Simulation summary

AlB2PAs2 [Imm2, orthorhombic], S_{As}, 1/18 substitution by HSE06 => substitution energy 1.3 eV
A15 PtTi3, Zn_{Pt}, 1/8 substitution by rVV10 (remark: doubtful: it includes the strain energy of another functional's geometry) => substitution energy 2.0 eV
In7GaSe6S2 [Pm], P substituting for S (site 2 of 2), 1 in 4 by PET-OMat-S+D3(BJ) (machine-learned potential) => substitution energy 1.7 eV
C15 TaV2 [Fd-3m], Cd substituting for Ta, 1 in 8 by r2SCAN => substitution energy 1.5 eV
Sr2AgCu3As4 [C222], Au substituting for Cu (4-fold site), 1 in 9 by PET-OMat-S (machine-learned potential) => substitution energy -0.1 eV
TiZr2Se3Te3 [P3m1, trigonal], P_{Se} (site 3 of 3), 1/12 substitution by PET-OMAD-S (machine-learned potential) (remark: doubtful: it includes the strain energy of another functional's geometry) => substitution energy 1.6 eV
In2GaSb3 [P21], Al substituting for Ga, 1 in 4 by r2SCAN => substitution energy -0.1 eV
ZnPd2Y3 [P4/mmm, tetragonal], Co_{Pd}, 1/8 substitution by HSE06 (remark: doubtful: it includes the strain energy of another functional's geometry) => substitution energy 2.5 eV
Cd2HgZnTe4 [Amm2], Cu substituting for Zn, 1 in 4 by PBEsol (remark: doubtful) => substitution energy 1.0 eV
Ca4Cu [P-1], Ag substituting for Cu, 1 in 6 by LDA (remark: doubtful: it includes the strain energy of another functional's geometry) => substitution energy -0.5 eV
TiTe2 [P63mc, hexagonal], Bi_{Te} (site 1 of 2), 1/16 substitution by SevenNet-l3i5 (machine-learned potential) (remark: doubtful: it includes the strain energy of another functional's geometry) => substitution energy 1.5 eV
CaAg2O4 [I41/a], Cu substituting for Ag, 1 in 8 by HSE06 => substitution energy -1.4 eV
cubic Mg2Ge, Zr_{Mg}, 1/16 substitution by AM05 (remark: doubtful) => substitution energy 0.4 eV
Sn2Mg6Sr [P4/mmm, tetragonal], Bi_{Sn}, 1/8 substitution by LDA (remark: doubtful: it includes the strain energy of another functional's geometry) => substitution energy 0.0 eV
B2 RuTi [Pm-3m, cubic], Gd_{Ti}, 1/16 substitution by SOGGA (remark: doubtful: it includes the strain energy of another functional's geometry) => substitution energy 2.2 eV
SnHfS4 [P3m1, trigonal], Lu_{Hf} (site 1 of 2), 1/6 substitution by MACE-MPA-0+D3(BJ) (machine-learned potential) => substitution energy 0.1 eV
PdNb2 [P4/nmm, tetragonal], Cu_{Pd}, 1/8 substitution by r2SCAN+D3(BJ)-ATM => substitution energy 0.8 eV
AlB2 [P6/mmm, hexagonal], Hf_{Al}, 1/18 substitution by r2SCAN+SOC (remark: doubtful) => substitution energy -1.9 eV
BeZn3Te4 [I-42m], Sb substituting for Te, 1 in 16 by r2SCAN => substitution energy 1.7 eV
VGa2Al8 [P-1], Zn substituting for Ga, 1 in 6 by HSE06 => substitution energy 0.1 eV
β-WP2, Na_{W}, 1/12 substitution by PBEsol => substitution energy 3.2 eV
Sb2Se [P-3m1, trigonal], Pb_{Sb} (site 3 of 3), 1/24 substitution by PET-MAD-S 1.6+D3(BJ) (machine-learned potential) => substitution energy 0.2 eV
La4SbSe3 [Pmmm, orthorhombic], S_{Se} (site 2 of 2), 1/12 substitution by LDA (remark: doubtful: it includes the strain energy of another functional's geometry) => substitution energy -0.4 eV
HfCu8In3 [Cm], Zn substituting for In (next to 12 Cu, 3 Hf and 1 In), 1 in 9 by PBEsol => substitution energy -0.1 eV